At the a mean-field microkinetic model on rev-vdW-DF2 (worse than guessing on published processes) level, thermal MoSi₂ ALD on MoSi₂(112) (tetragonal, Si-terminated) with the precursor Mo((CH₃)₃CN)2(N(CH₃)₂)2 followed by the co-reactant Si₂H₆ (doses: 10 Pa for 2 s then 100 Pa for 10 s, with 5 s purges) (remark: this model missed its lab check; growth from the precursor alone may be false; the model has no sink for the precursor's carbon, so any that stays limits growth; saturation is unsure, as dense layers rebuild the surface; no growth of MoSi2, with solid Si3N4 favoured; that may be false, as this functional puts deposition too far uphill) shows a net Mo growth per cycle at 100 °C of 0.00 atoms/nm², a net Si growth per cycle at 100 °C of 0.00 atoms/nm², a net Mo growth per cycle at 400 °C of 0.0064 atoms/nm² and a net Si growth per cycle at 400 °C of 0.013 atoms/nm². At the a mean-field microkinetic model on r2SCAN+rVV10//rev-vdW-DF2 (worse than guessing on published processes) level, thermal (plasma-free) ALD of Mo on Mo(110), Mo(C₆H₆)(CO)₃ + O₂ chemistry (doses: 10 Pa for 2 s then 100 Pa for 10 s, with 5 s purges) (remark: this model missed its lab check; the model has no sink for the precursor's carbon, so any that stays limits growth; saturation is unsure, as dense layers rebuild the surface; self-limited growth, with solid MoO2 favoured; the precursor alone deposits more if its residues can form a compound) shows a net Mo growth per cycle at 400 °C of 3.5 atoms/nm². At the a mean-field microkinetic model on r2SCAN+rVV10//rev-vdW-DF2 (worse than guessing on published processes) level, thermal-mode ALD of Mo₃Si, step 1 MoO₂Cl₂, step 2 SiH₃Cl, on the Si-terminated Mo₃Si(110) growth surface (doses: 10 Pa for 2 s then 100 Pa for 10 s, with 5 s purges) (remark: this model missed its lab check; some by-products' volatility is assumed; saturation is unsure, as dense layers rebuild the surface; no growth of Mo3Si, with solid SiO2 favoured; that may be false, as this functional puts deposition too far uphill) shows a net Mo growth per cycle at 400 °C of 0.00 atoms/nm² and a net Si growth per cycle at 400 °C of 0.00 atoms/nm².